Computed values

triclinic Mg$_2$CrV$_3$O$_{11}$ [P-1] / r²SCAN+U / V/N 12.1 A^3/atom
Ca2AlGeAs [P21/m] / r2SCAN / V/N 24.6 A^3/atom